DFT results

At the PET-OMAD-S (machine-learned potential) level, orthorhombic intermetallic LaIrIn4 (001) (Pmma) (d_slab = 14.9 Å) shows a surface energy of 0.8 J/m².

According to TM, hexagonal intermetallic Be2Hf (11-20) (P6/mmm) (d_slab = 5.6 Å) has a surface energy of 2.9 J/m².

According to r2SCAN, the (11-20) surface of Ba5Sr2Au2 (P-3m1) (4.5 Å film) has a surface energy of 0.4 J/m².

At the vdW-DF2 level, the (11-20) face of rhombohedral lithium lutetium telluride (LiLuTe2) (R-3m) (d_slab = 10.5 Å) (remark: doubtful: it includes the strain energy of another functional's geometry) shows a surface energy of 0.6 J/m².

According to SevenNet-l3i5 (machine-learned potential), anti-CdCl2-type cesium oxide (11-20) (d_slab = 12.4 Å) has a surface energy of 0.2 J/m².

According to r2SCAN, the (11-20) face of trigonal yttrium scandium nitride (Y2ScN3) (P-3m1) (d_slab = 10.0 Å) has a surface energy of 2.3 J/m².

According to HISS, tetragonal Ga2PBi (110) (I-42d) (d_slab = 6.2 Å) (remark: doubtful: it includes the strain energy of another functional's geometry) has a surface energy of 0.6 J/m².

At the PBEsol level, orthorhombic intermetallic Nb8Fe (001) (Fmmm) (d_slab = 6.8 Å) shows a surface energy of 2.5 J/m².

According to r2SCAN, monoclinic Si2CGe (010) (C2/m) (d_slab = 3.5 Å) (remark: doubtful: it includes the strain energy of another functional's geometry) has a surface energy of 0.7 J/m².

According to PET-OMat-S (machine-learned potential), tetragonal intermetallic Nb8Ni (110) (I4/mmm) (d_slab = 6.8 Å) has a surface energy of 2.3 J/m².

According to LDA, tetragonal Mn2GeSe4 (101) (I-42m) (d_slab = 15.2 Å) (remark: not the ground state; doubtful: it includes the strain energy of another functional's geometry) has a surface energy of 0.5 J/m².

At the r2SCAN-L level, tetragonal intermetallic CaPdCuGa2 (100) (I-4m2) (d_slab = 8.5 Å) (remark: doubtful: it includes the strain energy of another functional's geometry) shows a surface energy of 1.0 J/m².

At the PBEsol level, orthorhombic intermetallic FePd3Cu (010) (Cmcm) (d_slab = 8.9 Å) shows a surface energy of 1.7 J/m².

At the r2SCAN level, the (100) face of monoclinic strontium chromium oxide (Sr3Cr2O8) (C2) (d_slab = 4.3 Å) shows a surface energy of 0.9 J/m².

According to MACE-MPA-0 (machine-learned potential), the (010) face of orthorhombic magnesium cadmium sulfide (MgCd2S3) (Immm) (d_slab = 10.7 Å) has a surface energy of 0.3 J/m².

According to PBEsol, the (010) face of monoclinic cadmium mercury telluride (Cd4HgTe5) (Cm) (d_slab = 6.9 Å) has a surface energy of 0.3 J/m².

At the rev-vdW-DF2 level, the (10-10) surface of ZrOsAs (P-62m) (22.7 Å film) (remark: doubtful: it includes the strain energy of another functional's geometry) shows a surface energy of 2.2 J/m².

According to rMS-RPBEl, the (11-20) surface of BaIrNiCu (R3m) (6.3 Å film) (remark: doubtful: it includes the strain energy of another functional's geometry) has a surface energy of 1.3 J/m².

According to HISS, monoclinic intermetallic VNi5 (110) (C2/m) (d_slab = 9.4 Å) (remark: doubtful: it includes the strain energy of another functional's geometry) has a surface energy of 2.6 J/m².

At the MACE-MPA-0 (machine-learned potential) level, tetragonal intermetallic Sc3PtNi2 (101) (P4/mmm) (d_slab = 12.0 Å) shows a surface energy of 1.5 J/m².

According to PET-OMAD-S (machine-learned potential), the (10-10) surface of RuAl6Si2 (P-62m) (17.5 Å film) has a surface energy of 1.0 J/m².

At the PET-MAD-S 1.6 (machine-learned potential) level, tetragonal intermetallic Sc2HfGa (110) (P4/mmm) (d_slab = 9.0 Å) shows a surface energy of 1.3 J/m².

At the optB88-vdW level, rhombohedral intermetallic Ir3Zn2 (10-11) (R-3m) (d_slab = 9.4 Å) (remark: doubtful: it includes the strain energy of another functional's geometry) shows a surface energy of 2.3 J/m².

According to HSE06, orthorhombic intermetallic SrPtIn4 (110) (Cmcm) (d_slab = 4.4 Å) (remark: doubtful: it includes the strain energy of another functional's geometry) has a surface energy of 0.8 J/m².

According to PET-OMat-S (machine-learned potential), the (100) surface of AuAsTe (C2/m) (11.5 Å film) has a surface energy of 0.4 J/m².

At the HSE06 level, the (010) face of monoclinic barium copper bismuth selenide (BaCuBiSe3) (P2_1/m) (d_slab = 8.3 Å) shows a surface energy of 0.4 J/m².

At the MACE-MPA-0 (machine-learned potential) level, rhombohedral intermetallic Au4InGa2 (10-11) (R-3m) (d_slab = 3.6 Å) shows a surface energy of 0.4 J/m².

According to r2SCAN+SOC, monoclinic intermetallic Ag5Al3 (100) (C2/m) (d_slab = 9.2 Å) (remark: doubtful: it includes the strain energy of another functional's geometry) has a surface energy of 0.9 J/m².

At the HSE06 level, the (100) surface of ScRuNiSi2 (I-4m2) (7.7 Å film) (remark: doubtful: it includes the strain energy of another functional's geometry) shows a surface energy of 2.3 J/m².

According to PBEsol, tetragonal intermetallic HfZr4Ag (110) (P4/mmm) (d_slab = 8.8 Å) has a surface energy of 1.7 J/m².

At the OFR2 level, rhombohedral intermetallic Mg4YCu2 (10-11) (R-3m) (d_slab = 12.2 Å) (remark: doubtful: it includes the strain energy of another functional's geometry) shows a surface energy of 1.0 J/m².

According to LDA, the (10-11) surface of Ba2SeH2 (P-3m1) (17.3 Å film) (remark: doubtful: it includes the strain energy of another functional's geometry) has a surface energy of 0.7 J/m².